triclinic CdPb3Ga4O10 [P1] was studied in r2SCAN, where its Voigt–Reuss–Hill shear modulus equals 29.15 GPa, its Hill Young's modulus E_H equals 71.99 GPa, its ν_H equals 0.235, its polycrystalline longitudinal sound velocity equals 3.427 km/s and its shear sound speed (polycrystalline) equals 2.017 km/s.
laurite (RuS2) (pressurized to 3 GPa) was studied in PBEsol, where its Voigt–Reuss–Hill shear modulus equals 136.1 GPa, its Hill Young's modulus E_H equals 336.2 GPa, its elastic constant C11 equals 471.5 GPa, its elastic constant C12 equals 81.63 GPa and its elastic constant C44 equals 106.7 GPa.
Y2AlGaO4S2 [I4mm] was studied in MACE-MPA-0+D3(BJ) (machine-learned potential), where its Voigt–Reuss–Hill shear modulus equals 64.54 GPa, its Hill Young's modulus E_H equals 164.9 GPa, its highest zone-center phonon frequency of the computed cell equals 672.9 cm-1, its excess enthalpy over a mechanical mixture of P4mm YAlO2S and P4mm YGaO2S equals 0.352 meV/atom, its ν_H equals 0.278 and its polycrystalline longitudinal sound velocity equals 6.833 km/s.
Within PET-OMat-S (machine-learned potential), tetragonal Nb3ZrTi2N6 [P4/mmm] is found to have a Voigt–Reuss–Hill shear modulus of 116.1 GPa, a Hill Young's modulus E_H of 302.9 GPa, an elastic constant C11 of 422.7 GPa, an elastic constant C12 of 243.1 GPa, an elastic constant C13 of 128.3 GPa and an elastic constant C33 of 485.5 GPa.
SrMg3Ge2 [Pn-3m] was studied in PET-OMAD-S (machine-learned potential), where its Voigt–Reuss–Hill shear modulus equals 18.43 GPa, its Hill Young's modulus E_H equals 48.01 GPa, its highest zone-center phonon frequency of the computed cell equals 240.7 cm-1, its excess enthalpy over a mechanical mixture of Fm-3m Mg2Ge and Fm-3m Sr2Ge equals 134.0 meV/atom, its ν_H equals 0.302 and its polycrystalline longitudinal sound velocity equals 4.455 km/s.
orthorhombic KRb3Cl4F4 [Amm2] was studied in PET-MAD-S 1.6 (machine-learned potential), where its Voigt–Reuss–Hill shear modulus equals 8.25 GPa, its Hill Young's modulus E_H equals 22.17 GPa, its highest zone-center phonon frequency of the computed cell equals 441.5 cm-1, its excess enthalpy over a mechanical mixture of I4/mmm RbClF and I4/mmm KClF equals 4.372 meV/atom, its ν_H equals 0.344 and its polycrystalline longitudinal sound velocity equals 3.429 km/s.
Within SevenNet-l3i5 (machine-learned potential), monoclinic IrAg2Cu3 [P2/m] is found to have a Voigt–Reuss–Hill shear modulus of 39.05 GPa, a Hill Young's modulus E_H of 107.2 GPa, a ν_H of 0.373, a polycrystalline longitudinal sound velocity of 4.101 km/s, a shear sound speed (polycrystalline) of 1.843 km/s and a Debye temperature from elastic constants of 254.3 K.
monoclinic Mg2CdZnS4 [Cm] was studied in MACE-MPA-0 (machine-learned potential), where its Voigt–Reuss–Hill shear modulus equals 20.02 GPa, its Hill Young's modulus E_H equals 53.74 GPa, its ν_H equals 0.342, its polycrystalline longitudinal sound velocity equals 5.117 km/s, its shear sound speed (polycrystalline) equals 2.508 km/s and its Debye temperature from elastic constants equals 294.3 K.
Within PET-OMat-S (machine-learned potential), tetragonal CoNiZn2 [P4/mmm] is found to have a Voigt–Reuss–Hill shear modulus of 62.47 GPa, a Hill Young's modulus E_H of 164.9 GPa, an elastic constant C11 of 272.9 GPa, an elastic constant C12 of 46.17 GPa, an elastic constant C13 of 140.0 GPa and an elastic constant C33 of 173.3 GPa.
Within HSE06, W2ZnSe4 [Fd-3m] is found to have a Voigt–Reuss–Hill shear modulus of 24.85 GPa, a Hill Young's modulus E_H of 68.85 GPa, an elastic constant C11 of 136.1 GPa, an elastic constant C12 of 82.13 GPa, an elastic constant C44 of 23.51 GPa and a ν_H of 0.385.
Y3GaO6 [R3] was studied in PBEsol, where its Voigt–Reuss–Hill shear modulus equals 61.18 GPa, its Hill Young's modulus E_H equals 161.8 GPa, its highest zone-center phonon frequency of the computed cell equals 607.1 cm-1, its excess enthalpy over a mechanical mixture of R-3c Ga2O3 and R-3c Y2O3 equals 53.54 meV/atom, its ν_H equals 0.322 and its polycrystalline longitudinal sound velocity equals 6.482 km/s.
monoclinic CaTa2O6 [C2/m] was studied in SevenNet-l3i5 (machine-learned potential), where its Voigt–Reuss–Hill shear modulus equals 48.96 GPa, its Hill Young's modulus E_H equals 125.4 GPa, its ν_H equals 0.281, its polycrystalline longitudinal sound velocity equals 4.979 km/s, its shear sound speed (polycrystalline) equals 2.750 km/s and its Debye temperature from elastic constants equals 376.8 K.
rhombohedral BaSrS2O8 [R-3] was studied in MACE-MPA-0+D3(BJ) (machine-learned potential), where its Voigt–Reuss–Hill shear modulus equals 22.12 GPa, its Hill Young's modulus E_H equals 56.73 GPa, its elastic constant C11 equals 78.03 GPa, its elastic constant C12 equals 35.03 GPa, its elastic constant C13 equals 33.34 GPa and its elastic constant C33 equals 46.70 GPa.
Within PET-OMAD-S (machine-learned potential), rhombohedral Hf2W3 [R-3m] is found to have a Voigt–Reuss–Hill shear modulus of 52.33 GPa, a Hill Young's modulus E_H of 143.9 GPa, an elastic constant C11 of 257.2 GPa, an elastic constant C12 of 159.9 GPa, an elastic constant C13 of 148.8 GPa and an elastic constant C33 of 291.5 GPa.
Within PET-OMat-S (machine-learned potential), YLu3S8 [P1] is found to have a Voigt–Reuss–Hill shear modulus of 30.82 GPa, a Hill Young's modulus E_H of 80.98 GPa, a ν_H of 0.314, a polycrystalline longitudinal sound velocity of 4.560 km/s, a shear sound speed (polycrystalline) of 2.376 km/s and a Debye temperature from elastic constants of 282.2 K.
orthorhombic BaSrCdAs2 [Cmc21] was studied in PET-OMAD-S (machine-learned potential), where its Voigt–Reuss–Hill shear modulus equals 25.17 GPa, its Hill Young's modulus E_H equals 62.24 GPa, its ν_H equals 0.237, its polycrystalline longitudinal sound velocity equals 3.651 km/s, its shear sound speed (polycrystalline) equals 2.145 km/s and its Debye temperature from elastic constants equals 228.9 K.
tetragonal HgAg2SiS4 [I-42m] was studied in r2SCAN, where its Voigt–Reuss–Hill shear modulus equals 16.46 GPa, its Hill Young's modulus E_H equals 45.42 GPa, its elastic constant C11 equals 77.85 GPa, its elastic constant C12 equals 56.45 GPa and its elastic constant C13 equals 54.93 GPa.
rhombohedral Li2TlAsBr6 [R-3] was studied in MACE-MPA-0 (machine-learned potential), where its Voigt–Reuss–Hill shear modulus equals 7.53 GPa, its Hill Young's modulus E_H equals 19.28 GPa, its elastic constant C11 equals 32.14 GPa, its elastic constant C12 equals 9.82 GPa, its elastic constant C13 equals 7.31 GPa and its elastic constant C33 equals 21.73 GPa.
Within PET-OMat-S (machine-learned potential), hexagonal Nb4GaSiN2 [P-6m2] is found to have a Voigt–Reuss–Hill shear modulus of 60.76 GPa, a Hill Young's modulus E_H of 163.3 GPa, an elastic constant C11 of 225.9 GPa, an elastic constant C12 of 110.7 GPa, an elastic constant C13 of 188.0 GPa and an elastic constant C33 of 259.8 GPa.
Within GFN1-xTB (tight binding), rhombohedral GaAl2BAs4 [R3m] is found to have a Voigt–Reuss–Hill shear modulus of 29.69 GPa, a Hill Young's modulus E_H of 79.21 GPa, an elastic constant C11 of 120.7 GPa, an elastic constant C12 of 62.88 GPa, an elastic constant C13 of 48.77 GPa and an elastic constant C33 of 155.0 GPa.
Within PBEsol, trigonal CsRbLiRhBr6 [P3m1] is found to have a Voigt–Reuss–Hill shear modulus of 5.39 GPa, a Hill Young's modulus E_H of 14.01 GPa, a highest zone-center phonon frequency of the computed cell of 289.6 cm-1, an excess enthalpy over a mechanical mixture of P-3m1 Rb2LiRhBr6 and P-3m1 Cs2LiRhBr6 of 0.618 meV/atom and a ν_H of 0.299.
Within PET-OMAD-S (machine-learned potential), cubic Mg4ZnCd3Ga4 [P-43m] is found to have a Voigt–Reuss–Hill shear modulus of 12.04 GPa, a Hill Young's modulus E_H of 33.33 GPa, an elastic constant C11 of 56.01 GPa, an elastic constant C12 of 43.93 GPa, an elastic constant C44 of 19.05 GPa and a ν_H of 0.384.
monoclinic Y4N2Br5Cl [Cm] was studied in PET-OMAD-S (machine-learned potential), where its Voigt–Reuss–Hill shear modulus equals 12.33 GPa, its Hill Young's modulus E_H equals 30.15 GPa, its highest zone-center phonon frequency of the computed cell equals 585.3 cm-1, its excess enthalpy over a mechanical mixture of C2/m Y2NCl3 and C2/m Y2NBr3 equals -1.423 meV/atom, its ν_H equals 0.223 and its polycrystalline longitudinal sound velocity equals 2.758 km/s.
tetragonal YSi2NbO8 [I-4m2] was studied in PET-OMAD-S (machine-learned potential), where its Voigt–Reuss–Hill shear modulus equals 91.00 GPa, its Hill Young's modulus E_H equals 237.1 GPa, its elastic constant C11 equals 373.0 GPa, its elastic constant C12 equals 53.46 GPa, its elastic constant C13 equals 131.6 GPa and its elastic constant C33 equals 457.8 GPa.
Within SevenNet-l3i5 (machine-learned potential), Cu2ZnGeSe4 [I-4] is found to have a Voigt–Reuss–Hill shear modulus of 20.85 GPa, a Hill Young's modulus E_H of 55.95 GPa, an elastic constant C11 of 76.66 GPa, an elastic constant C12 of 50.18 GPa, an elastic constant C13 of 50.13 GPa and an elastic constant C33 of 76.43 GPa.
Within PET-OMAD-S (machine-learned potential), rhombohedral Sc3Sb2 [R-3m] is found to have a Voigt–Reuss–Hill shear modulus of 33.88 GPa, a Hill Young's modulus E_H of 84.03 GPa, an elastic constant C11 of 88.99 GPa, an elastic constant C12 of 28.26 GPa, an elastic constant C13 of 36.74 GPa and an elastic constant C33 of 107.3 GPa.
Within PET-OMAD-S (machine-learned potential), orthorhombic ZrSi2C3 [Pmm2] is found to have a Voigt–Reuss–Hill shear modulus of 67.60 GPa, a Hill Young's modulus E_H of 180.0 GPa, a ν_H of 0.331, a polycrystalline longitudinal sound velocity of 8.006 km/s, a shear sound speed (polycrystalline) of 4.023 km/s and a Debye temperature from elastic constants of 584.2 K.
Within PET-OMat-S (machine-learned potential), tetragonal LaCo2SiAs [I4mm] is found to have a Voigt–Reuss–Hill shear modulus of 63.94 GPa, a Hill Young's modulus E_H of 160.5 GPa, an elastic constant C11 of 203.6 GPa, an elastic constant C12 of 58.99 GPa, an elastic constant C13 of 82.47 GPa and an elastic constant C33 of 136.4 GPa.
rhombohedral Ti2Pt2GeSi [R3m] was studied in PET-OMat-S (machine-learned potential), where its Voigt–Reuss–Hill shear modulus equals 62.95 GPa, its Hill Young's modulus E_H equals 166.7 GPa, its elastic constant C11 equals 254.1 GPa, its elastic constant C12 equals 117.1 GPa, its elastic constant C13 equals 103.2 GPa and its elastic constant C33 equals 266.8 GPa.
ZrInZn2 [I-4m2] was studied in MACE-MPA-0 (machine-learned potential), where its Voigt–Reuss–Hill shear modulus equals 20.36 GPa, its Hill Young's modulus E_H equals 56.22 GPa, its elastic constant C11 equals 104.7 GPa, its elastic constant C12 equals 101.2 GPa, its elastic constant C13 equals 50.35 GPa and its elastic constant C33 equals 104.7 GPa.
cubic YCu4Al [F-43m] was studied in PET-MAD-S 1.6 (machine-learned potential), where its Voigt–Reuss–Hill shear modulus equals 44.54 GPa, its Hill Young's modulus E_H equals 116.7 GPa, its elastic constant C11 equals 141.6 GPa, its elastic constant C12 equals 83.14 GPa, its elastic constant C44 equals 59.09 GPa and its ν_H equals 0.310.
tetragonal Ag2ZnGeS4 [I-42m] was studied in MACE-MPA-0 (machine-learned potential), where its Voigt–Reuss–Hill shear modulus equals 18.37 GPa, its Hill Young's modulus E_H equals 49.72 GPa, its elastic constant C11 equals 66.00 GPa, its elastic constant C12 equals 48.30 GPa, its elastic constant C13 equals 50.43 GPa and its elastic constant C33 equals 84.32 GPa.